Calculated properties

Compound; Symmetry; Case; Method; Remark; Total magnetic moment per atom [μ_B/atom]
Fe4Pd5; I4/mmm; -; optB88-vdW; -; 1.45
(10-10)-oriented rubidium nickel tribromide surface; P63/mmc; 6.3 Å film; DFT (r2SCAN); not the ground state; 0.40
orthorhombic europium trifluoride; -; -; vdW-DF2; -; 1.50
Se3V2; P-1; -; HSEsol; not the ground state; 0.80
Al4Cr3; I4/mmm; -; AM05; -; 0.27
Cs2F6TlV; -; (110)-oriented slab, about 13 Å thick, with H for the outermost F; DFT (r2SCAN); doubtful: the cell isn't fully relaxed; 0.20
GdCu2In; Fm-3m; (110) surface, 7.0 Å film; DFT (PBEsol); -; 1.83
(010)-oriented Ni5Pt6Si surface; Cmmm; 11.5 Å film; DFT (r2SCAN); -; 0.47
CuFeSb; R3m; (11-20) surface, 4.1 Å film; SOGGA; -; 1.04
WMn2Al; Fm-3m; (110) surface, 8.3 Å film; DFT (r2SCAN); -; 0.75
(11-20)-oriented Al4Ir2RhTi surface; R-3m; 8.5 Å film; hybrid DFT (HSE06); not the ground state; 0.04
C8CrTa8V; P4/m; -; DFT (r2SCAN); -; 0.14
Hf2O8TiW; Cmm2; -; DFT (r2SCAN); doubtful; 0.17
Ge6Ni6V; P6/mmm; -; DFT (r2SCAN); -; 0.18
CoIr2Zn; -; (100)-oriented slab, about 9 Å thick; hybrid DFT (HSE06); -; 0.49
Co2NiGa3; P4/mmm; (110) surface, 3.9 Å film; DFT (PBEsol); -; 0.38